amorphous Hf62Al30Ta8 oxide by r2SCAN with HSE06's shift (remark: a learned potential made the glass) => calculated Tauc gap energy ET 5.29 eV, real part of the refractive index at 633 nm 2.003
amorphous Hf80Ta15Zr5 oxide by r2SCAN with HSE06's shift (remark: a learned potential made the glass) => calculated Tauc gap energy ET 5.15 eV, real part of the refractive index at 633 nm 2.119
amorphous 70.9In2O3–17.1SiO2–12WO3 (mol%) by r2SCAN with HSE06's shift (remark: a learned potential made the glass) => calculated Tauc gap energy ET 2.93 eV, real part of the refractive index at 633 nm 2.060
amorphous 61.4Nb2O5–14La2O3–24.6SiO2 (mol%) by r2SCAN with HSE06's shift (remark: a learned potential made the glass) => calculated Tauc gap energy ET 4.32 eV, real part of the refractive index at 633 nm 2.072
a-Ge10Se85Te5 by r2SCAN with HSE06's shift (remark: a learned potential made the glass; this method failed a lab check: Tauc gap, between like materials) => calculated Tauc gap energy ET 1.47 eV
a-Sb25Sn13Ge11Te51 by r2SCAN with HSE06's shift (remark: a learned potential made the glass; this method failed a lab check: Tauc gap, between like materials) => calculated Tauc gap energy ET 0.478 eV
amorphous 53.2La2O3–19.8Al2O3–19.8TiO2–7.2Nb2O5 (mol%) by r2SCAN with HSE06's shift (remark: a learned potential made the glass) => calculated Tauc gap energy ET 4.83 eV, real part of the refractive index at 633 nm 2.026
amorphous Hf59Si22Al19 oxynitride with 26% N by r2SCAN with HSE06's shift (remark: a learned potential made the glass) => calculated Tauc gap energy ET 4.05 eV, real part of the refractive index at 633 nm 2.098
amorphous Sb32As27Te27Se14 by r2SCAN with HSE06's shift (remark: a learned potential made the glass; this method failed a lab check: Tauc gap, between like materials) => calculated Tauc gap energy ET 0.698 eV
a-Ge24In19Te51S6 by r2SCAN with HSE06's shift (remark: a learned potential made the glass; this method failed a lab check: Tauc gap, between like materials) => calculated Tauc gap energy ET 0.600 eV
amorphous Al54Hf46 oxynitride with 44% N by r2SCAN with HSE06's shift (remark: a learned potential made the glass) => calculated Tauc gap energy ET 3.75 eV, real part of the refractive index at 633 nm 2.169
a-SiO0.563N0.958 by r2SCAN with HSE06's shift (remark: a learned potential made the glass) => calculated Tauc gap energy ET 5.21 eV, real part of the refractive index at 633 nm 1.866
a-Si15Se85 by r2SCAN with HSE06's shift (remark: a learned potential made the glass; this method failed a lab check: Tauc gap, between like materials) => calculated Tauc gap energy ET 1.68 eV
amorphous Ti56Ta22Ba17Nb5 oxide by r2SCAN with HSE06's shift (remark: a learned potential made the glass) => calculated Tauc gap energy ET 4.27 eV, real part of the refractive index at 633 nm 2.172
amorphous Al21Te79 oxide by r2SCAN with HSE06's shift (remark: a learned potential made the glass) => calculated Tauc gap energy ET 3.59 eV, real part of the refractive index at 633 nm 2.087
a-Al0.56Si0.29Zr0.15O0.989N0.487 by r2SCAN with HSE06's shift (remark: a learned potential made the glass) => calculated Tauc gap energy ET 3.96 eV, real part of the refractive index at 633 nm 1.887
amorphous 89Ta2O5–11Y2O3 (mol%) by r2SCAN with HSE06's shift (remark: a learned potential made the glass) => calculated Tauc gap energy ET 4.63 eV, real part of the refractive index at 633 nm 2.092
amorphous 90.1HfO2–9.9La2O3 (mol%) by r2SCAN with HSE06's shift (remark: a learned potential made the glass) => calculated Tauc gap energy ET 5.40 eV, real part of the refractive index at 633 nm 2.091
a-As47Se31Te17S5 by r2SCAN with HSE06's shift (remark: a learned potential made the glass; this method failed a lab check: Tauc gap, between like materials) => calculated Tauc gap energy ET 1.21 eV
amorphous Ge26Te38S18Se18 by r2SCAN with HSE06's shift (remark: a learned potential made the glass; this method failed a lab check: Tauc gap, between like materials) => calculated Tauc gap energy ET 0.970 eV
amorphous 51.4HfO2–21.5La2O3–17.4Ta2O5–9.7SiO2 (mol%) by r2SCAN with HSE06's shift (remark: a learned potential made the glass) => calculated Tauc gap energy ET 5.12 eV, real part of the refractive index at 633 nm 2.043
amorphous La63Zr37 oxide by r2SCAN with HSE06's shift (remark: a learned potential made the glass) => calculated Tauc gap energy ET 5.18 eV, real part of the refractive index at 633 nm 2.099
amorphous 49.7HfO2–30.1ZrO2–16.6SiO2–3.6Al2O3 (mol%) by r2SCAN with HSE06's shift (remark: a learned potential made the glass) => calculated Tauc gap energy ET 5.41 eV, real part of the refractive index at 633 nm 1.992
amorphous 57.1ZrO2–28.6HfO2–14.3Y2O3 (mol%) by r2SCAN with HSE06's shift (remark: a learned potential made the glass) => calculated Tauc gap energy ET 5.25 eV, real part of the refractive index at 633 nm 2.124
amorphous Ta33Nb30Ti25Ga12 oxide by r2SCAN with HSE06's shift (remark: a learned potential made the glass) => calculated Tauc gap energy ET 4.26 eV, real part of the refractive index at 633 nm 2.116
amorphous 70.1HfO2–29.9Ta2O5 (mol%) by r2SCAN with HSE06's shift (remark: a learned potential made the glass) => calculated Tauc gap energy ET 4.80 eV, real part of the refractive index at 633 nm 2.135
amorphous Si56Ba34B10 oxide by r2SCAN with HSE06's shift (remark: a learned potential made the glass) => calculated Tauc gap energy ET 6.10 eV, real part of the refractive index at 633 nm 1.615
a-Al0.6Hf0.4O1.174N0.351 by r2SCAN with HSE06's shift (remark: a learned potential made the glass) => calculated Tauc gap energy ET 4.42 eV, real part of the refractive index at 633 nm 1.995
amorphous La53Te47 oxide by r2SCAN with HSE06's shift (remark: a learned potential made the glass) => calculated Tauc gap energy ET 3.82 eV, real part of the refractive index at 633 nm 2.046
a-Ge34Sb33Te33 by r2SCAN with HSE06's shift (remark: a learned potential made the glass; this method failed a lab check: Tauc gap, between like materials) => calculated Tauc gap energy ET 0.337 eV
amorphous 70Ta2O5–30La2O3 (mol%) by r2SCAN with HSE06's shift (remark: a learned potential made the glass) => calculated Tauc gap energy ET 4.89 eV, real part of the refractive index at 633 nm 2.092
a-Si0.66Mg0.22B0.12O0.807N0.609 by r2SCAN with HSE06's shift (remark: a learned potential made the glass) => calculated Tauc gap energy ET 5.39 eV, real part of the refractive index at 633 nm 1.754